{"formula": "amorphous InGaZnO4 with a surface OH density of 6.9 nm⁻²", "case": "band of the Zn-C stretch of CH2 bonded to C and Zn (mixed with the Ga-O stretch of O bonded to Ga, In and Zn; one mode per cell) at the reacting site before the step O-H* + O-ZnEt* → (O)2Zn* + C2H6 (earlier: ZnEt2 binds at O-H and loses Et as C2H6), 1.2 nm² supercell", "xc": "rev-vdW-DF2", "remark": "such values missed their lab check in r2SCAN+rVV10; one small patch, and a learned potential made the glass", "harmonic wavenumber [cm-1]": 522}
{"formula": "hydroxylated α-cristobalite SiO2(101) (single silanols, 4.9 OH/nm²)", "case": "band of the O-H stretch of weakly hydrogen-bonded OH bonded to Si (the higher in wavenumber of 2 such; 3 modes per cell) at the reacting site after the step O-SiMe3* + [AlMe2(OiPr)]2 → O-Al2Me3(OiPr)2* + SiMe4 (earlier: SiMe3(NMe2) binds at O-H and loses NMe2 as HNMe2), 1.6 nm² supercell", "xc": "r2SCAN+rVV10", "remark": "such values missed their lab check in r2SCAN+rVV10; the product may have lower forms", "harmonic wavenumber (intensity-weighted mean) [cm-1]": 3751, "harmonic wavenumber with D in place of H [cm-1]": 2732}
{"formula": "β-Si3N4(0001) surface terminated with 6.0 NH2 and 6.0 NH per nm²", "case": "band of the symmetric N-H stretch of weakly hydrogen-bonded NH2 bonded to Si (2 modes per cell) at the reacting site after the step Ru(dmbd)(CO)3 → Ru(dmbd)(CO)2* + CO (dmbd = 2,3-dimethylbutadiene), 1.5 nm² supercell", "xc": "r2SCAN+rVV10", "remark": "such values missed their lab check in r2SCAN+rVV10; the product may have lower forms", "harmonic wavenumber (intensity-weighted mean) [cm-1]": 3516, "harmonic wavenumber with D in place of H [cm-1]": 2542}
{"formula": "bare (111)-oriented Rh", "case": "gain peak (mostly the N-H stretch of NH bonded to N and two Rh) in the infrared difference spectrum (after less before, reacting groups only, field normal to the surface, 20 cm-1 line width) of the step N2H4 → NHNH2* + H* (N2H4 dissociates at a bond to H), 1.0 nm² supercell", "xc": "r2SCAN+rVV10", "remark": "such values missed their lab check in r2SCAN+rVV10; the product may have lower forms", "harmonic wavenumber [cm-1]": 3406}
{"formula": "AlN(10-10) passivated with one OH group on every outermost Al and one H atom on every outermost N", "case": "band of the O-H stretch of weakly hydrogen-bonded OH bonded to Al (one mode per cell) at the reacting site after the step O-H* + HfCl4 → O-HfCl3* + HCl, 0.9 nm² supercell", "xc": "r2SCAN+rVV10", "remark": "the product may have lower forms", "harmonic wavenumber [cm-1]": 3827, "harmonic wavenumber with D in place of H [cm-1]": 2787}
{"formula": "α-CaF2", "case": "O replacing F complexed with O replacing F, charge 0, D2h symmetry, local vibrational mode: the 2nd highest of 3", "xc": "RPBE at r2SCAN's lattice", "harmonic wavenumber [cm-1]": 507}
{"formula": "dimerized Si(100) slab (2×1 reconstruction, one terminal H per dimer atom)", "case": "band of the antisymmetric Hf-O stretch of O bonded to C and Hf (mixed with the O-C stretch of CH3 bonded to O; one mode per cell) at the reacting site after the step Si-H* + Hf(OMe)4 → Si-Hf(OMe)3* + MeOH, 1.2 nm² supercell", "xc": "r2SCAN+rVV10", "remark": "the product may have lower forms", "harmonic wavenumber [cm-1]": 506, "harmonic wavenumber with D in place of H [cm-1]": 479}
{"formula": "zircon-type HfSiO4", "case": "N replacing O complexed with an O vacancy defect, charge +3, C1 symmetry, local vibrational mode: the 2nd highest of 2, in a phonon gap", "xc": "RPBE at r2SCAN's lattice", "remark": "its lab check passed, but had no case like this", "harmonic wavenumber [cm-1]": 762}
{"formula": "4H-SiC", "sg": "No. 186", "case": "Al replacing Si complexed with B replacing C, 4H polytype, charge +4, C3v symmetry, local vibrational mode: the highest of 2, mostly of atoms other than the defect's B, 2-fold degenerate, in a phonon gap", "xc": "r2SCAN", "remark": "its lab check passed, but had no case like this", "harmonic wavenumber [cm-1]": 678}
{"formula": "bare (111)-oriented Al", "case": "band of the antisymmetric deformation of CH3 bonded to Si (6 modes per cell) at the reacting site after the step SiMe3(NMe2) → SiMe3* + NMe2*, 1.1 nm² supercell", "xc": "rev-vdW-DF2", "remark": "such values missed their lab check in r2SCAN+rVV10; the product may have lower forms", "harmonic wavenumber (intensity-weighted mean) [cm-1]": 1401}
{"formula": "clean, 2×1-reconstructed (001) face of germanium", "case": "band of the symmetric B-H stretch of BH2 bonded to two Ge (one mode per cell) at the reacting site after the step BH3(g) → BH2* + H* (at the two atoms of one dimer (bare Ge and bare Ge)), 2.6 nm² supercell", "xc": "r2SCAN+rVV10", "remark": "other bonds also changed, which the equation doesn't show; the product may have lower forms", "harmonic wavenumber [cm-1]": 2488, "anharmonic wavenumber (Morse estimate) [cm-1]": 2383, "harmonic wavenumber with D in place of H [cm-1]": 1796}
{"formula": "hydroxylated monoclinic HfO2(-111), with 2.3 terminal OH and 2.3 bridging OH per nm²", "case": "band of the skeletal bend at Mo bonded to five F and two O (mixed with the skeletal bend at Hf bonded to F and six O; the higher in wavenumber of 2 such; one mode per cell) at the reacting site after the step O-H* + MoF6 → O-MoF5* + HF, 1.3 nm² cell", "xc": "rev-vdW-DF2", "remark": "such values missed their lab check in r2SCAN+rVV10; other bonds also changed, which the equation doesn't show; the product may have lower forms; less sure, as it couples to atoms that were held", "harmonic wavenumber [cm-1]": 357}
{"formula": "Ir(111), with a quarter layer of O in fcc hollows (2×2)", "case": "band of the antisymmetric Pt-C stretch of CH bonded to two C and Pt (mixed with the skeletal bend at CH bonded to two C and Pt; one mode per cell) at the reacting site after the step Pt(MeCp)Me3 → C9H15Pt* + H* (Pt(MeCp)Me3 dissociates at a C-H bond of the ring's methyl), 1.0 nm² supercell", "xc": "rev-vdW-DF2", "remark": "such values missed their lab check in r2SCAN+rVV10; the product may have lower forms", "harmonic wavenumber [cm-1]": 291}
{"formula": "bare Ru(0001)", "case": "band of the bend of CH bonded to two C and Ru (mixed with the C-C stretch of CH bonded to two C and Ru; the highest in wavenumber of 7 such; 2 modes per cell) at the reacting site after the step RuCp2 → Ru(C5H5)* + C5H5*, 1.0 nm² cell", "xc": "rev-vdW-DF2", "remark": "such values missed their lab check in r2SCAN+rVV10; the product may have lower forms", "harmonic wavenumber (intensity-weighted mean) [cm-1]": 1404}
{"formula": "bare anatase-TiO2(101)", "case": "band of the Mo-O stretch of O bonded to Mo and two Ti (one mode per cell) at the reacting site after the step MoO2Cl2 → MoO2Cl* + Cl*, 1.2 nm² supercell", "xc": "PBEsol", "remark": "such values missed their lab check in r2SCAN+rVV10; the product may have lower forms", "harmonic wavenumber [cm-1]": 763}
{"formula": "hydroxylated bixbyite Y2O3(111), with 3.1 bridging OH per nm²", "case": "band of the antisymmetric Si-C stretch of CH3 bonded to Si (mixed with the rock of CH3 bonded to Si; 2 modes per cell) at the reacting site after the step O-H* + SiMe3(NMe2) → O-SiMe3* + HNMe2, 1.9 nm² cell", "xc": "PBEsol", "remark": "such values missed their lab check in r2SCAN+rVV10; the product may have lower forms", "harmonic wavenumber (intensity-weighted mean) [cm-1]": 647}